First-principles data

compound  symmetry  method  result
SrAu6Ge  R-3m  DFT (r2SCAN)  average Bader volume of Sr 19.8 Å^3; average Bader volume of Au 23.7 Å^3; average Bader volume of Ge 14.7 Å^3
Sc<sub>6</sub>ZnS<sub>4</sub>  #63  DFT (r2SCAN)  electric field gradient (EFG) V<sub>zz</sub> at zinc nuclei -1.69 ×10²¹ V/m²; Zn-site field-gradient asymmetry parameter 0.90; Zn NQCC (absolute value) 4.99 MHz; max. NQR freq. (Zn) 1.34 MHz
ordered K<sub>0.5</sub>Li<sub>0.5</sub>Te  #62  r2SCAN+rVV10  first-neighbor distance r(Te–Te) 2.81 Å; NN Li–Te separation 2.83 Å; NN K–Te separation 3.52 Å
CuCo4AlSe8  F-43m  DFT (r2SCAN)  mean net atomic charge of Cu from Bader analysis 0.44 e; mean net atomic charge of Co from Bader analysis 0.63 e; mean net atomic charge of Al from Bader analysis 2.18 e; mean net atomic charge of Se from Bader analysis -0.64 e
Au<sub>2</sub>PbCl<sub>8</sub>  #97  r2SCAN+SOC  spin-splitting energy ΔE (VB) 30 meV; conduction band spin-splitting energy 15 meV; CB spin-splitting coefficient α 0.36 eV Å
PtNbTe<sub>5</sub>  #63  r2SCAN+rVV10  NN Pt–Te separation 2.67 Å; NN Nb–Te separation 2.84 Å
TlAlP2S7  C2  DFT (r2SCAN)  volume 23.8 Å3/atom
stibivanite (VSb<sub>2</sub>O<sub>5</sub>)  #15  r2SCAN+U  V 3d electron count per atom (filled states) 3.1; band center ε_3d − E<sub>VBM</sub> of occupied V states -3.09 eV; Sb 5s electron count per atom (filled states) 1.5; band center ε_5s − E<sub>VBM</sub> of occupied Sb states -6.99 eV; Sb 5p electron count per atom (filled states) 1.5; band center ε_5p − E<sub>VBM</sub> of occupied Sb states -4.51 eV